Within DFT (r2SCAN), F-43m InSb containing 9.0×10²⁰ cm⁻³ of C_In defects (6.25% of In sites) (periodic array of neutral dopants, at the undoped r2SCAN+rVV10 lattice, no spin-orbit coupling) (remark: not checked against measurements; its carriers are neither clearly free nor bound) is found to have a VBM shift upon doping, with host-core alignment of -0.063 eV, a spectral weight retained by the valence band edge of 89 % and a C character of the VBM of 1.0 %.
Within r2SCAN on HSE06 geometries, the Sr_Hf–W_Hf center in ordered Hf0.5Zr0.5O2 (No. 7) (polar orthorhombic phase, Hf and Zr in alternate (001) planes, charge -2, spin 1, about C1 symmetry, nucleus: O with 1 W at 2.07 Å, 1 Hf at 2.13 Å and 1 Zr at 2.15 Å, 2.07 Å from the atom with the most spin) is found to have a spin-up minus spin-down electron count in the atom's Voronoi cell of 0.065 electrons.
La on Hf's site next to La on Hf's site in HfO2 (Pca21) (in its lowest form at each charge) was studied in DD-r2SCAN (remark: not checked against measurements), where its lowest principal value of the force dipole tensor at defect charge q = 0 (positive when it dilates the crystal) equals 30.9 eV, its P_2 (q = 0), elastic dipole tensor eigenvalue with P_1 ≤ P_2 ≤ P_3 (positive for expansion) equals 37.6 eV and its largest eigenvalue of the defect force-dipole tensor at charge 0 (positive when the defect expands the lattice) equals 48.7 eV.
Within r2SCAN ΔSCF on r2SCAN+rVV10 geometries, a surface O atom (bonded to H and Zn; accepting an H bond from O; 0.6 Å above the adsorbate-free surface's top heavy atom) beside intact adsorbed Si2H6 on hydroxylated wz-ZnO(0001) (5.6 μ-OH nm⁻²) (coverage 0.92 per nm²) (remark: its lab check passed, but had no case like this; the slab has an unscreened polarization field; at best metastable, as a reacted form is lower; a bond of the surface opens) is found to have a core-hole screening contribution to the O 1s BE shift relative to the substrate signal of 1.30 eV.
Within LAK on r2SCAN geometries, an In atom (bonded to 5 O; to 6 O without the defect; 2.29 Å from the defect) at an O vacancy (charge +2; the missing O was bonded to 3 In and 2 Zn; nearest metals In at 2.3 Å, Zn at 2.5 Å, In at 2.5 Å, Zn at 2.5 Å and In at 2.6 Å) in amorphous phase of In-Ga-Zn-O with 4:1:1 cation stoichiometry (remark: such values missed their lab check, which had only other elements; a learned potential made the glass; includes a lasting rearrangement of the glass) is found to have a ¹¹⁵In quadrupole coupling C_Q (eQV_zz/h) of 185 MHz.
An O atom (bonded to 2 Ga and 1 Zn; 2.32 Å from the defect) at an O vacancy with one H 2.3 Å away (charge -1; as H on metal; the missing O was bonded to 2 Ga and 1 Zn; the metals nearest to the vacant site are Zn at 1.2 Å, Ga at 1.7 Å, Ga at 2.5 Å, Ga at 3.0 Å and Ga at 3.1 Å) in amorphous Ga-Zn oxide (Ga:Zn = 2:1) was studied in LAK on r2SCAN geometries (remark: such values missed their lab check; a learned potential made the glass; metals trap two of the electrons; the sign means little, as η is near 1), where its nuclear quadrupole coupling constant C_Q of ¹⁷O equals -4.46 MHz.
The Hf_Al–V_Al center in alpha-Al2O3 (No. 167) (charge +2, spin 2, about C1 symmetry, nucleus: O with 3 Al at 1.88 to 1.97 Å, with the most spin) was studied in DD-PBE0 on HSE06 geometries (remark: the ground state is unsure), where its Fermi contact hyperfine coupling a_iso of ¹⁷O equals -14.9 MHz, its ¹⁷O dipolar hyperfine coupling T (A∥ = a_iso + 2T) equals -32.0 MHz, its C_Q(¹⁷O) equals -14.1 MHz and its spin-up minus spin-down electron count in the atom's Voronoi cell equals 0.847 electrons.
Within LAK on r2SCAN geometries, an O atom (bonded to 2 In and 1 Zn; to 2 In and 2 Zn without the defect; 3.93 Å from the defect) at interstitial H (charge -1; as a hydroxyl; nearest metals Zn at 2.4 Å, Zn at 2.4 Å, Zn at 2.5 Å, Zn at 2.8 Å and In at 2.9 Å) in amorphous phase of In-Ga-Zn-O with 1:1:2 cation stoichiometry (remark: such values missed their lab check; a learned potential made the glass; it may ionize in a larger cell; metals trap two of the electrons, and in HSE06 such forms are almost never as stable as charge +1; includes a lasting rearrangement of the glass) is found to have a nuclear quadrupole coupling constant C_Q of ¹⁷O of 3.06 MHz.
The Mg_Si–C_i center in 4H-SiC (on the quasi-cubic site of Si, net spin 1 μB at charge +1 and 0 μB at charge 0, in a metastable form at charge 0) was studied in DD-r2SCAN (remark: it has rearranged away from the named sites; such barriers missed their lab check, and real ones can be far lower), where its classical activation energy for electron capture at charge +1, from the CC diagram equals 2.26 eV, its Marcus barrier for electron capture in charge state +1 equals 0.66 eV and its E_b (Marcus), hole capture, q = 0 equals 0.10 eV.
carbon on the oxygen site with added fluorine near the interface of a-HfO2 on a-InGaZnO4 (6.1 Å into the amorphous InGaZnO4 from interface 1) was studied in DFT (r2SCAN) (remark: one site in one model; includes a wider rearrangement of the stack; an unsure charge correction; not checked against measurements), where its F binding energy relative to interstitial F 5.0 Å into a-InGaZnO4, positive if bound, E_F at the VBM of a-InGaZnO4 equals 1.55 eV, its energy to release F to an interstitial site 5.0 Å into amorphous InGaZnO4, Fermi level at mid-gap of amorphous InGaZnO4 equals 1.55 eV and its F binding energy relative to interstitial F 5.0 Å into a-InGaZnO4, positive if bound, E_F at the CBM of a-InGaZnO4 equals 1.55 eV.
a 4-layer stack of GaS in AbbA CaaC AccA CbbC stacking (sites lettered from the bottom, anions in capitals) was studied in DFT (LDA) (remark: not checked against measurements), where its in-plane lattice constant held at the single-layer value equals 3.532 angstrom, its Δφ (electrostatic potential in vacuum, above minus below) equals 0.0 mV and its vertical 2D polarization (up is positive) equals 0.000 pC/m.
An ordered monolayer of the phosphonic acid C12H27O3P (R-PO(OH)2 → RPO3H* + ½ H2, R = dodecyl) on pristine Ta-terminated θ-TaN (0001) surface (3.84 molecules per nm², 2 per cell) was studied in rev-vdW-DF2 (remark: this kind of calculation missed its lab check; such changes were mostly too negative; a head's P has sunk onto the metal, so it's no plain phosphonate; a packing with broken molecules is lower, so the layer may not last; a proton has passed between the heads, so the equation gives their average form), where its WF shift vs. uncoated substrate equals -2.15 eV.